Task: estimate the r2SCAN+U+rVV10 result for Cl6CsFeSb [C2, monoclinic].
Answer: effective density of states for holes at T = 300 K 1.1e+20 cm⁻³, energy separation to the next valence band of the same spin 0.61 eV and separation of the valence-band edges of the two spin channels 0.40 eV

Task: estimate the r2SCAN+rVV10 result for Cs2Hg3Sn2S8 [P-1].
Answer: single-crystal elastic constant C44 10.7 GPa, single-crystal elastic constant C55 8.8 GPa, single-crystal elastic constant C66 9.7 GPa, single-crystal elastic constant C14 -0.7 GPa, single-crystal elastic constant C15 -3.0 GPa and single-crystal elastic constant C16 1.7 GPa

Q: What does DFT (r2SCAN) give for CeInZn [P6_3/mmc, hexagonal]?
A: The zinc electric field gradient (V_zz) is 6.38 ×10²¹ V/m², the asymmetry parameter of the electric field gradient at Zn is 0.03, the absolute value of the nuclear quadrupole coupling constant of zinc is 18.8 MHz, the position of the highest-frequency peak in the zinc NQR spectrum is 5.65 MHz, the indium electric field gradient (V_zz) is 5.93 ×10²¹ V/m² and the asymmetry parameter of the electric field gradient at In is 0.05.

Q: What does DFT (r2SCAN) give for Pd4InBi [C2/m]?
A: The single-crystal elastic constant C44 is 45.2 GPa, the single-crystal elastic constant C55 is 25.7 GPa, the single-crystal elastic constant C66 is 33.6 GPa, the single-crystal elastic constant C15 is 15.1 GPa, the single-crystal elastic constant C25 is -0.5 GPa and the single-crystal elastic constant C35 is 7.3 GPa.

Task: estimate the DFT (r2SCAN) result for Ag2Al7CaLa2 [R-3m, rhombohedral].
Answer: single-crystal elastic constant C11 130 GPa, single-crystal elastic constant C12 32.8 GPa, single-crystal elastic constant C13 49.8 GPa, single-crystal elastic constant C33 144 GPa, single-crystal elastic constant C44 46.2 GPa and single-crystal elastic constant C14 -4.6 GPa

Q: What does DFT (r2SCAN) give for Ge5Nd2Ru3 [Ibam, orthorhombic]?
A: The mass density is 8.73 g cm⁻³.

Task: estimate the DFT (r2SCAN) result for MgRh2 [Cm, monoclinic].
Answer: resistivity × MFP, worst axis 17.4 ×10⁻¹⁶ Ω m²

Task: estimate the DFT (r2SCAN) result for Cu3In5La2 [Ibam, orthorhombic].
Answer: formation energy per atom -0.43 eV per atom

Task: estimate the DFT (r2SCAN) result for Pd8AgGa2 [C2/m].
Answer: shortest Pd–Ga bond length 2.51 Å and shortest Pd–Ag bond length 2.66 Å

Q: What does DFT (r2SCAN) give for SrNi5Si3 [Cmcm]?
A: The Bader volume averaged over Sr sites is 17.3 Å3, the Bader volume averaged over Ni sites is 13.3 Å3 and the Bader volume averaged over Si sites is 14.1 Å3.

Task: estimate the r2SCAN+SOC result for Ca4P8Sr [C2/m, monoclinic].
Answer: valence-band spin splitting 0.00 meV, coefficient α of the SOC-induced valence-band spin splitting 0.00 eV Å, spin-splitting energy ΔE (CB) 0.00 meV and spin-splitting parameter α of the conduction band 0.00 eV Å

Q: What does DFT (r2SCAN) give for DyPd2Si [Pnma, orthorhombic]?
A: The real part of the dielectric function at 633 nm is 2.5 and the imaginary permittivity ε″ at 633 nm is 23.

Q: What does DFT (r2SCAN) give for V5Mo4Zn [P4/mmm]?
A: The 450 nm reflectance is 55 %, the 550 nm reflectance is 58 %, the 633 nm reflectance is 60 % and the 650 nm reflectance is 61 %.

Q: What does DFT (r2SCAN) give for In5Rh2Y4 [P2/m, monoclinic]?
A: The wavelength at the reflectance minimum is 440 nm and the reflectance at the dip is 45 %.

Task: estimate the GW (G₀W₀@r2SCAN) result for B2BaHfO6 [R-3c, rhombohedral].
Answer: theoretical smallest direct band-gap energy E_g,dir 7.75 eV, QP weight at the VBM 0.79, quasiparticle residue at the bottom of the conduction band 0.85, theoretical band gap with SOC 7.73 eV and theoretical min. direct gap (incl. SOC) 7.73 eV

Q: What does r2SCAN+rVV10 shifted to the HSE06 gap give for Ag2Cl8Cs3Pu [C2/m, monoclinic]?
A: The absorption threshold for vertical transitions at α = 1 μm⁻¹ is 4.63 eV, the theoretical blueshift of the absorption onset from the bandgap is 1.14 eV, the absorption threshold for vertical transitions at α = 10 μm⁻¹ is 5.84 eV, the direct contribution to the absorption coefficient at 589 nm is 0.00 per μm and the ideal PCE at 0.5 μm absorber thickness (direct transitions only) is 0.3 %.